{"compound": "Sr2CaZn", "space_group": "P4mm", "method": "SevenNet-0 (machine-learned potential)", "Voigt–Reuss–Hill shear modulus [GPa]": 8.75, "Young's modulus (Voigt–Reuss–Hill average) [GPa]": 22.56, "elastic stiffness c11 [GPa]": 32.20, "elastic stiffness c12 [GPa]": 8.06, "elastic stiffness c13 [GPa]": 12.51, "elastic stiffness c33 [GPa]": 30.49}
{"compound": "Cu2InGaSeS3", "space_group": "Cm, monoclinic", "method": "GGA-PBEsol", "Voigt–Reuss–Hill shear modulus [GPa]": 29.96, "Young's modulus (Voigt–Reuss–Hill average) [GPa]": 79.68, "maximum phonon frequency at Γ (simulation cell) [cm^-1]": 344.7, "ΔH_mix relative to Cu2InGaS4 (I-42m) and Cu2InGaSe4 (I-42m) [meV atom⁻¹]": 3.417, "Poisson's ratio from the Hill-averaged bulk and shear moduli": 0.330, "polycrystalline longitudinal elastic wave velocity v_l [km/s]": 4.860}
{"compound": "K3Lu3SeS5", "space_group": "P31m, trigonal", "method": "PET-MAD-S 1.6 (machine-learned potential)", "Voigt–Reuss–Hill shear modulus [GPa]": 28.65, "Young's modulus (Voigt–Reuss–Hill average) [GPa]": 71.11, "maximum phonon frequency at Γ (simulation cell) [cm^-1]": 275.7, "ΔH_mix relative to KLuSe2 (P-3m1) and KLuS2 (P-3m1) [meV atom⁻¹]": 3.611, "Poisson's ratio from the Hill-averaged bulk and shear moduli": 0.241, "polycrystalline longitudinal elastic wave velocity v_l [km/s]": 4.185}
{"compound": "CaCdF2Cl2", "space_group": "P2/m, monoclinic", "method": "SevenNet-0+D3(BJ) (machine-learned potential)", "Voigt–Reuss–Hill shear modulus [GPa]": 10.55, "Young's modulus (Voigt–Reuss–Hill average) [GPa]": 28.11, "maximum phonon frequency at Γ (simulation cell) [cm^-1]": 340.6, "ΔH_mix relative to CdFCl (R-3m) and CaFCl (R-3m) [meV atom⁻¹]": -10.48, "Poisson's ratio from the Hill-averaged bulk and shear moduli": 0.332}
{"compound": "Cs6Au2I3Br", "space_group": "C2, monoclinic", "method": "PET-OMat-S (machine-learned potential)", "Voigt–Reuss–Hill shear modulus [GPa]": 4.19, "Young's modulus (Voigt–Reuss–Hill average) [GPa]": 10.75, "maximum phonon frequency at Γ (simulation cell) [cm^-1]": 68.39, "ΔH_mix relative to Cs3AuI2 (Immm) and Cs3AuBr2 (Immm) [meV atom⁻¹]": 1.919, "Poisson's ratio from the Hill-averaged bulk and shear moduli": 0.282, "polycrystalline longitudinal elastic wave velocity v_l [km/s]": 1.839}
{"compound": "Cs2Te5", "space_group": "C2/m", "method": "PET-OMAD-S (machine-learned potential)", "Voigt–Reuss–Hill shear modulus [GPa]": 8.21, "Young's modulus (Voigt–Reuss–Hill average) [GPa]": 21.19, "Poisson's ratio from the Hill-averaged bulk and shear moduli": 0.291, "polycrystalline longitudinal elastic wave velocity v_l [km/s]": 2.273, "S-wave velocity of the polycrystalline material [km/s]": 1.233, "elastic-constant Debye temperature T_D [K]": 120.0}
{"compound": "ZrPb3O8", "space_group": "C222, orthorhombic", "method": "SevenNet-l3i5 (machine-learned potential)", "Voigt–Reuss–Hill shear modulus [GPa]": 20.50, "Young's modulus (Voigt–Reuss–Hill average) [GPa]": 58.07, "maximum phonon frequency at Γ (simulation cell) [cm^-1]": 680.0, "Poisson's ratio from the Hill-averaged bulk and shear moduli": 0.416, "polycrystalline longitudinal elastic wave velocity v_l [km/s]": 4.483, "S-wave velocity of the polycrystalline material [km/s]": 1.696}
{"compound": "InAl4P3Bi2", "space_group": "R3m, rhombohedral", "method": "GGA-PBEsol", "Voigt–Reuss–Hill shear modulus [GPa]": 27.06, "Young's modulus (Voigt–Reuss–Hill average) [GPa]": 70.29, "elastic stiffness c11 [GPa]": 96.11, "elastic stiffness c12 [GPa]": 42.12, "elastic stiffness c13 [GPa]": 32.52, "elastic stiffness c33 [GPa]": 117.8}
{"compound": "Sr2Al2Si2P5N", "space_group": "P1", "method": "GGA-PBEsol", "Voigt–Reuss–Hill shear modulus [GPa]": 31.22, "Young's modulus (Voigt–Reuss–Hill average) [GPa]": 82.69, "maximum phonon frequency at Γ (simulation cell) [cm^-1]": 766.5, "Poisson's ratio from the Hill-averaged bulk and shear moduli": 0.324, "polycrystalline longitudinal elastic wave velocity v_l [km/s]": 6.259, "S-wave velocity of the polycrystalline material [km/s]": 3.191}
{"compound": "RbLiTe", "space_group": "P-6m2, hexagonal", "method": "PET-OMat-S+D3(BJ) (machine-learned potential)", "Voigt–Reuss–Hill shear modulus [GPa]": 12.76, "Young's modulus (Voigt–Reuss–Hill average) [GPa]": 31.35, "elastic stiffness c11 [GPa]": 43.62, "elastic stiffness c12 [GPa]": 14.67, "elastic stiffness c13 [GPa]": 7.74, "elastic stiffness c33 [GPa]": 30.34}
{"compound": "InGaAlAs3", "space_group": "Cc", "method": "MACE-MPA-0 (machine-learned potential)", "Voigt–Reuss–Hill shear modulus [GPa]": 26.69, "Young's modulus (Voigt–Reuss–Hill average) [GPa]": 70.04, "Poisson's ratio from the Hill-averaged bulk and shear moduli": 0.312, "theoretical Vickers hardness (H_v, empirical model) [GPa]": 4.029, "polycrystalline longitudinal elastic wave velocity v_l [km/s]": 4.539, "S-wave velocity of the polycrystalline material [km/s]": 2.371}
{"compound": "Sc2NiAg", "space_group": "Fm-3m, cubic", "method": "PET-OMat-S (machine-learned potential)", "Voigt–Reuss–Hill shear modulus [GPa]": 26.87, "Young's modulus (Voigt–Reuss–Hill average) [GPa]": 73.45, "elastic stiffness c11 [GPa]": 115.6, "elastic stiffness c12 [GPa]": 80.19, "elastic stiffness c44 [GPa]": 35.54, "Poisson's ratio from the Hill-averaged bulk and shear moduli": 0.367}
{"compound": "Nb2PtAu", "space_group": "I4/mmm, tetragonal", "method": "PET-OMat-S (machine-learned potential)", "Voigt–Reuss–Hill shear modulus [GPa]": 81.88, "Young's modulus (Voigt–Reuss–Hill average) [GPa]": 215.5, "elastic stiffness c11 [GPa]": 250.4, "elastic stiffness c12 [GPa]": 161.4, "elastic stiffness c13 [GPa]": 159.5, "elastic stiffness c33 [GPa]": 299.6}
{"compound": "B3N2P", "space_group": "I-4m2, tetragonal", "method": "GFN1-xTB (tight binding)", "Voigt–Reuss–Hill shear modulus [GPa]": 231.2, "Young's modulus (Voigt–Reuss–Hill average) [GPa]": 542.7, "elastic stiffness c11 [GPa]": 621.2, "elastic stiffness c12 [GPa]": 54.82, "elastic stiffness c13 [GPa]": 151.3}
{"compound": "Ti2N2O", "space_group": "Cmc2_1, orthorhombic", "method": "r²SCAN", "Voigt–Reuss–Hill shear modulus [GPa]": 30.56, "Young's modulus (Voigt–Reuss–Hill average) [GPa]": 82.53, "Poisson's ratio from the Hill-averaged bulk and shear moduli": 0.350, "polycrystalline longitudinal elastic wave velocity v_l [km/s]": 6.849, "S-wave velocity of the polycrystalline material [km/s]": 3.288}
{"compound": "BeCu2GeSe3S", "space_group": "Cm", "method": "PET-OMAD-S (machine-learned potential)", "Voigt–Reuss–Hill shear modulus [GPa]": 34.01, "Young's modulus (Voigt–Reuss–Hill average) [GPa]": 88.40, "maximum phonon frequency at Γ (simulation cell) [cm^-1]": 518.1, "ΔH_mix relative to BeCu2GeS4 (I-42m) and BeCu2GeSe4 (I-42m) [meV atom⁻¹]": 3.302, "Poisson's ratio from the Hill-averaged bulk and shear moduli": 0.300, "polycrystalline longitudinal elastic wave velocity v_l [km/s]": 4.785}
{"compound": "InAl4N5", "space_group": "Imm2, orthorhombic", "method": "PET-OMat-S (machine-learned potential)", "Voigt–Reuss–Hill shear modulus [GPa]": 105.0, "Young's modulus (Voigt–Reuss–Hill average) [GPa]": 262.2, "Poisson's ratio from the Hill-averaged bulk and shear moduli": 0.249, "theoretical Vickers hardness (H_v, empirical model) [GPa]": 15.86, "polycrystalline longitudinal elastic wave velocity v_l [km/s]": 8.645, "S-wave velocity of the polycrystalline material [km/s]": 5.000}
{"compound": "GaAlS3", "space_group": "Cmc2_1, orthorhombic", "method": "rVV10", "Voigt–Reuss–Hill shear modulus [GPa]": 23.47, "Young's modulus (Voigt–Reuss–Hill average) [GPa]": 60.02, "Poisson's ratio from the Hill-averaged bulk and shear moduli": 0.279}
{"compound": "Sr2Au3Si", "space_group": "Pmm2, orthorhombic", "method": "PET-OMAD-S (machine-learned potential)", "Voigt–Reuss–Hill shear modulus [GPa]": 23.24, "Young's modulus (Voigt–Reuss–Hill average) [GPa]": 61.45, "Poisson's ratio from the Hill-averaged bulk and shear moduli": 0.322, "polycrystalline longitudinal elastic wave velocity v_l [km/s]": 3.117, "S-wave velocity of the polycrystalline material [km/s]": 1.597, "elastic-constant Debye temperature T_D [K]": 184.3}
{"compound": "Li2InO2F", "space_group": "P-3m1, trigonal", "method": "GGA-PBEsol", "Voigt–Reuss–Hill shear modulus [GPa]": 43.89, "Young's modulus (Voigt–Reuss–Hill average) [GPa]": 112.9, "elastic stiffness c11 [GPa]": 202.7, "elastic stiffness c12 [GPa]": 71.25, "elastic stiffness c13 [GPa]": 36.83}
{"compound": "CuTaO3", "space_group": "R-3c, rhombohedral", "method": "SevenNet-l3i5+D3(BJ) (machine-learned potential)", "Voigt–Reuss–Hill shear modulus [GPa]": 53.43, "Young's modulus (Voigt–Reuss–Hill average) [GPa]": 148.3, "elastic stiffness c11 [GPa]": 322.5, "elastic stiffness c12 [GPa]": 198.4, "elastic stiffness c13 [GPa]": 176.3, "elastic stiffness c33 [GPa]": 257.2}
{"compound": "half-Heusler VRuSb", "method": "PET-OMat-S (machine-learned potential)", "Voigt–Reuss–Hill shear modulus [GPa]": 38.08, "Young's modulus (Voigt–Reuss–Hill average) [GPa]": 105.6, "elastic stiffness c11 [GPa]": 214.7, "elastic stiffness c12 [GPa]": 126.0, "elastic stiffness c44 [GPa]": 34.39, "Poisson's ratio from the Hill-averaged bulk and shear moduli": 0.387}
{"compound": "Ba4Ag2AsP", "space_group": "P2/m, monoclinic", "method": "GGA-PBEsol", "Voigt–Reuss–Hill shear modulus [GPa]": 12.11, "Young's modulus (Voigt–Reuss–Hill average) [GPa]": 30.99, "Poisson's ratio from the Hill-averaged bulk and shear moduli": 0.280, "polycrystalline longitudinal elastic wave velocity v_l [km/s]": 2.858, "S-wave velocity of the polycrystalline material [km/s]": 1.580}
{"compound": "Ta3W2Co", "space_group": "P4/mmm, tetragonal", "method": "SevenNet-l3i5 (machine-learned potential)", "Voigt–Reuss–Hill shear modulus [GPa]": 53.01, "Young's modulus (Voigt–Reuss–Hill average) [GPa]": 148.4, "elastic stiffness c11 [GPa]": 299.4, "elastic stiffness c12 [GPa]": 222.0, "elastic stiffness c13 [GPa]": 219.3, "elastic stiffness c33 [GPa]": 304.7}
{"compound": "Ag2ScInBr6", "space_group": "R3, rhombohedral", "method": "PET-MAD-S 1.6 (machine-learned potential)", "Voigt–Reuss–Hill shear modulus [GPa]": 6.62, "Young's modulus (Voigt–Reuss–Hill average) [GPa]": 18.39, "elastic stiffness c11 [GPa]": 38.26, "elastic stiffness c12 [GPa]": 24.56, "elastic stiffness c13 [GPa]": 21.62, "elastic stiffness c33 [GPa]": 35.83}
{"compound": "Al5Sb2As3", "space_group": "Cm, monoclinic", "method": "PET-OMAD-S (machine-learned potential)", "Voigt–Reuss–Hill shear modulus [GPa]": 33.09, "Young's modulus (Voigt–Reuss–Hill average) [GPa]": 83.69, "Poisson's ratio from the Hill-averaged bulk and shear moduli": 0.265, "theoretical Vickers hardness (H_v, empirical model) [GPa]": 4.996, "polycrystalline longitudinal elastic wave velocity v_l [km/s]": 5.100, "S-wave velocity of the polycrystalline material [km/s]": 2.885}
{"compound": "CoCu7", "space_group": "Fmmm", "method": "EAM (force field)", "Voigt–Reuss–Hill shear modulus [GPa]": 51.34, "Young's modulus (Voigt–Reuss–Hill average) [GPa]": 136.5, "maximum phonon frequency at Γ (simulation cell) [cm^-1]": 285.4, "Poisson's ratio from the Hill-averaged bulk and shear moduli": 0.330, "polycrystalline longitudinal elastic wave velocity v_l [km/s]": 4.762, "S-wave velocity of the polycrystalline material [km/s]": 2.401}
{"compound": "Sc2Ni3Rh3B4", "space_group": "Cmmm, orthorhombic", "method": "PET-OMat-S (machine-learned potential)", "Voigt–Reuss–Hill shear modulus [GPa]": 109.4, "Young's modulus (Voigt–Reuss–Hill average) [GPa]": 279.8, "maximum phonon frequency at Γ (simulation cell) [cm^-1]": 735.8, "Poisson's ratio from the Hill-averaged bulk and shear moduli": 0.279, "polycrystalline longitudinal elastic wave velocity v_l [km/s]": 6.984, "S-wave velocity of the polycrystalline material [km/s]": 3.867}
{"compound": "ZrRuAuZn", "space_group": "Pmmm", "method": "SevenNet-l3i5 (machine-learned potential)", "Voigt–Reuss–Hill shear modulus [GPa]": 35.65, "Young's modulus (Voigt–Reuss–Hill average) [GPa]": 99.48, "Poisson's ratio from the Hill-averaged bulk and shear moduli": 0.395, "polycrystalline longitudinal elastic wave velocity v_l [km/s]": 4.292, "S-wave velocity of the polycrystalline material [km/s]": 1.788, "elastic-constant Debye temperature T_D [K]": 234.5}
{"compound": "palladium(II) sulfate", "space_group": "C2/c, monoclinic", "method": "GGA-PBEsol", "Voigt–Reuss–Hill shear modulus [GPa]": 12.06, "Young's modulus (Voigt–Reuss–Hill average) [GPa]": 31.48, "Poisson's ratio from the Hill-averaged bulk and shear moduli": 0.304, "polycrystalline longitudinal elastic wave velocity v_l [km/s]": 3.318, "S-wave velocity of the polycrystalline material [km/s]": 1.759}
{"compound": "Ti4HfC4", "space_group": "I4/m", "method": "MACE-MPA-0 (machine-learned potential)", "Voigt–Reuss–Hill shear modulus [GPa]": 152.5, "Young's modulus (Voigt–Reuss–Hill average) [GPa]": 373.1, "elastic stiffness c11 [GPa]": 433.1, "elastic stiffness c12 [GPa]": 107.3, "elastic stiffness c13 [GPa]": 115.1, "elastic stiffness c33 [GPa]": 483.0}
{"compound": "SrIrCoB2", "space_group": "I-4m2, tetragonal", "method": "MACE-MPA-0 (machine-learned potential)", "Voigt–Reuss–Hill shear modulus [GPa]": 49.28, "Young's modulus (Voigt–Reuss–Hill average) [GPa]": 124.0, "elastic stiffness c11 [GPa]": 222.2, "elastic stiffness c12 [GPa]": 29.95, "elastic stiffness c13 [GPa]": 40.09, "elastic stiffness c33 [GPa]": 125.3}